Computed values

## Ru in P63/mmc, randomly placed interstitial N atoms, 6.2 per 100 lattice sites
GGA-PBEsol results
root mean square deviation (RMSD) of atomic positions from the lattice sites: 0.09 Å
largest principal strain against the perfect crystal at equal volume (in any cell, uncertain by up to 2 points): 0.3 %
average number of Ru neighbors per interstitial atom: 6

## the gas-phase dissociative electron attachment e⁻ + TeOF → TeO + F⁻
r2SCAN-D4//ωB97X-D3(BJ) results
remark: not checked against measurements
E<sub>th</sub> (thermochemical, 0 K): 0.42 eV

## gaseous OsBr3, name: osmium tribromide
ωB97M-V//ωB97X-D3(BJ) results
Os 5d character of the orbital vacated on vertical ionization: 82 %
Os 6s character of the orbital vacated on vertical ionization: 16 %
RMS radius of the vertically ionized orbital: 1.2 Å

## 2H-MoSe2 in P63/mmc, Ga on Mo's site
r2SCAN+rVV10 results
d<sub>min</sub>(Ga–Se), q = -2: 2.52 Å
displacement of Ga from the lattice site in charge state -2: 0.09 Å

## amorphous HfO<sub>2</sub> surface with an OH density of 6.7 nm⁻², reaction O-H* + HfCl4 → O-HfCl3* + HCl at a full inhibitor layer of bis(dimethylamino)dimethylsilane (bound by SiMe2(NMe2)2 + H* → SiC4H12N* + C2H7N; 1.7 per nm²), 1.19 nm² periodic slab model
HSE06-D3(BJ)//r2SCAN+rVV10 results
remark: not checked against measurements; one patch of a glass that a learned potential made; other bonds change too
ΔE<sub>rxn</sub> (separated reactants → adsorbed products): -2.49 eV
E(separated products) − E(separated reactants): -2.07 eV

## SiGe (space group F-43m) doped with Bi to 1.5×10²¹ cm⁻³ (6.25% substitution of Si), chemically ordered alloy, periodic neutral impurities, r2SCAN lattice of the undoped host, spin-orbit coupling neglected
LAK on r2SCAN geometries results
remark: not checked against measurements
unfolded-band spectral weight at k<sub>F</sub>: 70 %
fraction of the band's weight on bismuth at the Fermi surface: 11 %
projected weight of the undoped band on the atom to be replaced, at the Fermi surface: 3.0 %

## zinc- and hafnium-codoped wurtzite GaN, with 12.5% and 12.5% of cation sites occupied, respectively, fully relaxed, single Ga<sub>36</sub>Zn<sub>6</sub>Hf<sub>6</sub>N<sub>48</sub> SQS
r2SCAN+rVV10 results
remark: not checked against measurements
low-frequency dielectric constant for E ⊥ c, clamped cell: 10.44
static dielectric constant parallel to c at constant strain, ε<sub>∥</sub>^S: 13.10

## an α-In2Se3-type monolayer of In2S3, at +4% biaxial strain, in a form with sixfold metals and the middle anion moved along a lattice vector, on the polar form's lattice
GGA-PBEsol results
remark: not checked against measurements
E − E<sub>polar</sub>: 81.47 meV per 5-atom cell

## gas-phase reaction Sn(OEt)4 + H2S → Sn(OEt)3(SH) + EtOH
ωB97M-V//PBE0-D3(BJ) results
remark: not checked against measurements
enthalpy of reaction at 298 K: -33.0 kJ/mol
reaction Gibbs free energy at 298 K and 1 bar: -42 kJ/mol
reaction Gibbs free energy at 500 K and 1 bar: -50 kJ/mol
reaction Gibbs free energy at 700 K and 1 bar: -59 kJ/mol

## NiCl2(10-14) with one added NiCl2 unit, reaction Ni(NH3)2* + 2 Cl* → NiCl2(NH3)2(g) at the added Ni atom (originally bonded to 4 Cl), 1.44 nm² cell
RPBE//r2SCAN+rVV10 results
remark: not checked against measurements; another spin state is close in energy
energy to desorb the etch product: -0.07 eV

## WSi2 in I4/mmm, Pt on Si's site
r²SCAN results
remark: not checked against measurements
relative formation energy of Pt (most stable site = 0) under extreme W-rich conditions, at which a native defect forms at no energy cost: 0.00 eV
relative formation energy of Pt (most stable site = 0) under extreme Si-rich conditions, at which a native defect forms at no energy cost: 4.25 eV
defect formation energy relative to the lowest-energy Pt site, with chemical potentials halfway between their extremes: 0.12 eV

## the gas-phase ligand exchange InCl3 + Si2H6 → InHCl2 + SiH3SiH2Cl
transition-state theory with Eckart tunneling on PW6B95-D3(BJ)//ωB97X-D3(BJ) results
remark: not checked against measurements
common logarithm of the high-pressure limiting rate coefficient in cm³ molecule⁻¹ s⁻¹ at 100 °C: -23.1
common logarithm of the high-pressure limiting rate coefficient in cm³ molecule⁻¹ s⁻¹ at 200 °C: -21.2
common logarithm of the high-pressure limiting rate coefficient in cm³ molecule⁻¹ s⁻¹ at 300 °C: -19.9
common logarithm of the high-pressure limiting rate coefficient in cm³ molecule⁻¹ s⁻¹ at 400 °C: -19.0

## unsupported (10-10) nanosheet of 6 cation layers taken from the wurtzite polymorph of ZnO (P6_3mc), adsorbate-free
r2SCAN+rVV10 results
remark: not checked against measurements
ECoN in cation layer 1 from the surface (mean of both sides): 3.4
ECoN in cation layer 2 from the surface (mean of both sides): 4.0
ECoN in cation layer 3 from the surface (mean of both sides): 4.0

## gas-phase reaction CdH2 → CdH + H
a collision-limit estimate on ωB97M-V//PBE0-D3(BJ) results
remark: not checked against measurements
upper-limit estimate of log10(k<sub>∞</sub> / s⁻¹) at T = 200 °C: -17.2
upper-limit estimate of log10(k<sub>∞</sub> / s⁻¹) at T = 300 °C: -11.3
upper-limit estimate of log10(k<sub>∞</sub> / s⁻¹) at T = 400 °C: -7.1

## protonolysis reaction Al(CH<sub>3</sub>)<sub>2</sub>Cl(g) + H<sub>2</sub>O<sub>2</sub>(g) → Al(CH<sub>3</sub>)<sub>2</sub>(OOH)(g) + HCl(g)
PW6B95-D3(BJ)//ωB97X-D3(BJ) results
ΔH<sub>rxn</sub> at 298 K: 16.9 kJ/mol

## h-BN-like Al<sub>0.83</sub>Sc<sub>0.17</sub>N with 12.5% Lu substitution on the cation sublattice, layers constrained to be planar, fully relaxed, single Al<sub>34</sub>Sc<sub>8</sub>Lu<sub>6</sub>N<sub>48</sub> SQS
DFT-LDA results
remark: not checked against measurements
ΔE relative to wurtzite: 79.2 meV per formula unit

## Si–O bond cleavage in SiF<sub>3</sub>-OH via acid hydrolysis with H<sub>3</sub>O⁺ in water, with 3 extra explicit water molecules and 1 M etchant, via an associative route
r2SCAN-D4/SMD//B3LYP-D4 results
remark: this method missed its lab check; the change with temperature is unreliable; probably too high, as the hydronium must stay beside the bond
log₁₀(k<sub>TST</sub>/s⁻¹) per bond (80 °C, [etchant] = 1 M): 2.0
log₁₀(k<sub>TST</sub>/s⁻¹) per bond (160 °C, [etchant] = 1 M): 1.9

## AbbA CaB stacking configuration of the parallel HfSe<sub>2</sub>-on-GaSe bilayer, stacking written from the bottom layer up, anion sites capitalized, lattice mismatch fully accommodated by strain
HSE06-D3(BJ) on r2SCAN+rVV10 geometries results
remark: not checked against measurements
Δφ (electrostatic potential in vacuum, above minus below): 40.7 mV

## reaction of adsorbed cyclo[CCCHCHCHCH] with adsorbed O to adsorbed cyclo[CCCCHCHCH] and OH on Mo(321)
harmonic transition-state theory on rev-vdW-DF2 results
remark: this method missed its lab check on barriers; the barrier may be too low, as DFT didn't follow the whole path
log10 of the site-normalized forward rate constant in s⁻¹ at unit coverages, 200 °C: -3.7
log10 of the site-normalized forward rate constant in s⁻¹ at unit coverages, 300 °C: -0.9
log10 of the site-normalized forward rate constant in s⁻¹ at unit coverages, 400 °C: 1.1
log10 of the site-normalized backward rate constant in s⁻¹ at unit coverages, 300 °C: 4.8

## O interstitial defect in amorphous In<sub>2</sub>O<sub>3</sub>, where at net charge 0 the defect is a peroxide dumbbell, its two O ends bound to In at 2.13/2.21 Å and 2.18/2.28 Å respectively
r²SCAN results
remark: a learned potential made the glass; not checked against measurements, and a related check on crystals missed; the RPA puts such levels lower in energy; one site in one model
(0/-2) defect level below the bottom of the conduction band: 0.20 eV

## free pair of neutral palladium and bismuth atoms, lowest state found, referenced to the free atoms
scalar-relativistic r2SCAN results
remark: not checked against measurements
interaction energy at a separation of 0.4 Å: 8449.3 eV
interaction energy at a separation of 0.45 Å: 5911.3 eV
interaction energy at a separation of 0.5 Å: 4276.3 eV
interaction energy at a separation of 0.6 Å: 2402.0 eV
interaction energy at a separation of 0.7 Å: 1394.5 eV
interaction energy at a separation of 0.8 Å: 829.1 eV

## amorphous multicomponent oxide with In, Ga and Zn cations in a mole ratio of 5:1:3, O atom (bonded to 2 In and 2 Zn; 3.83 Å from the defect) at interstitial H (charge -1; as a hydroxyl; nearest metals Zn at 2.4 Å, Ga at 2.5 Å, In at 2.6 Å, In at 2.7 Å and In at 2.8 Å)
LAK on r2SCAN geometries results
remark: such values missed their lab check; a learned potential made the glass; metals trap two of the electrons, and in HSE06 such forms are almost never as stable as charge +1
C_Q(¹⁷O): 1.66 MHz

## β-Si3N4(0001) with 6.0 NH2 and 6.0 NH per nm², band of the antisymmetric C-H stretch of CH3 bonded to N (the higher in wavenumber of 2 such; 3 modes per cell) at the reacting site after the step N-H* + SiMe2(NMe2)2 → N-SiMe(NMe2)2* + CH4, 1.5 nm² cell
r2SCAN+rVV10 results
remark: not checked against measurements; the product may have lower forms
per-cell infrared absorption intensity for light polarized normal to the surface: 2.5 km/mol

## Mg_Zn + V_O complex at the (21-30)-plane 180° domain wall in wurtzite ZnO, array of kinks spaced 2.5 cells apart on an IDB*, wall moves as the kinks move, defect of charge 0 with its members at (0.333, 0.667, 0) and (0.333, 0.667, -0.5) of the non-polar parent cell, wall area 89 Å²/defect
r2SCAN+rVV10 results
remark: not checked against measurements
energy barrier for the domain wall to step through the defect in the easier direction: 0.135 eV
barrier to the wall stepping through the defect in the less favourable direction: 0.370 eV
ΔE<sub>barrier</sub> for the DW to pass the defect, overall, easier direction: 0.588 eV
largest overall uphill energy for the domain wall to get past the defect, harder of the two directions: 1.065 eV
total barrier to moving the same area of domain wall with no defect present: 0.491 eV

## N dopant at the O site of amorphous In-Ga-O with cation ratio In:Ga = 1:2, site: O, original bonds: O–Ga 1.81 Å, O–Ga 1.86 Å, O–In 2.06 Å
HISS results
remark: a learned potential made the glass; not checked against measurements, and a related check on crystals missed; a single hole may be bound too weakly; one site in one model
effective U of the defect: 0.95 eV

## amorphous Al<sub>2</sub>O<sub>3</sub> surface with an OH density of 7.2 nm⁻², reaction O-H* + Si2H6 → O-SiH3* + SiH4, 1.11 nm² periodic slab model
ωB97M-V//r2SCAN+rVV10 results
remark: r2SCAN+rVV10 missed its lab check on barriers; includes a surface proton's move; one patch of a glass that a learned potential made; other bonds change too; the slab has a lower form
activation energy from the adsorbed state: 1.03 eV

## diamond-cubic Ge in Fd-3m, B on Ge's site next to Sn on Ge's site, at the measured lattice, charge -1, C3v symmetry, local vibrational mode: the 2nd highest of 2, mainly a stretch of Sn-B
r²SCAN results
¹¹B→¹⁰B isotope shift of the harmonic frequency for the defect's B atom: 24.9 cm-1

## Si–O bond breaking in Si(OH)<sub>3</sub>-OTi(OH)<sub>3</sub> (a cluster representing titanium silicate) via H<sub>3</sub>O⁺-assisted hydrolysis in water, with 3 extra explicit water molecules and 1 M etchant, via an associative route
LC-ωPBE-D3(BJ)/SMD//B3LYP-D4 results
remark: this method missed its lab check; the change with temperature is unreliable; the metal has fewer neighbors than in many solids, so may react far more easily than its film; the metal may hold too few waters; forms with a further bridge, which can be much lower, were left out
log₁₀(k<sub>TST</sub>/s⁻¹) per bond (80 °C, [etchant] = 1 M): 0.8
log₁₀(k<sub>TST</sub>/s⁻¹) per bond (160 °C, [etchant] = 1 M): 0.9

## amorphous multicomponent oxide with In, Ga and Zn cations in a mole ratio of 1:1:4, O atom (bonded to 1 Ga and 2 Zn; to 1 Ga and 3 Zn without the defect; 3.32 Å from the defect) at an O vacancy holding one H (charge +1; as H on metal; the missing O was bonded to 1 In and 3 Zn; nearest metals Zn at 1.9 Å, Zn at 1.9 Å, Zn at 1.9 Å, In at 2.4 Å and Zn at 3.4 Å)
r²SCAN results
remark: not checked against measurements; a learned potential made the glass; without the cell's charged background, about 0.2 eV higher per unit of positive charge; with the core hole its sign may differ
initial-state O 1s core-level shift (CLS) from the mean O binding energy in the defect-free film: -0.10 eV
initial-state ΔBE(O 1s) vs. the same atom without the defect: -0.30 eV

## the gas-phase protolysis TaF5 + HCOOH → Ta(HCOO)F4 + HF
PBE0-D3(BJ)//ωB97X-D3(BJ) results
remark: the same calculation in ωB97M-V missed its lab check on activation energies; the saddle lies below the separated products
H(TS) − H(separated reactants) at 298 K on the singlet (S = 0) surface: -6.3 kJ/mol

## interstitial H in amorphous In-Sn-Zn oxide (In:Sn:Zn = 3:1:2), 145-atom sample no. 4
DD-PBE0 + transition-state theory with r2SCAN prefactors results
remark: a learned potential made the glass; the activation energy is too high, to judge by measurements
log10 of the defect diffusivity in cm²/s, charge +1, 100 °C: -16.7
log10 of the defect diffusivity in cm²/s, charge +1, 200 °C: -13.6
log10 of the defect diffusivity in cm²/s, charge +1, 300 °C: -11.6
log10 of the defect diffusivity in cm²/s, charge +1, 400 °C: -10.2

## Si dangling bond back-bonded to three Si atoms near the HfSiO<sub>4</sub>/Si(001) interface, 0.6 Å into the Si from interface 1, the upper (001) face of Si against HfSiO4, total charge 0, reaction: Si• + H2O → Si-OH + H
r2SCAN+rVV10 results
remark: one path at one site in one model; the released atom ends up bonded, not free; an end point may not be fully relaxed; the path dips below its end; the products have a lower arrangement; not checked against measurements
final-state energy on the reaction path, measured from the unreacted neutral dangling bond and isolated H<sub>2</sub>O: -0.25 eV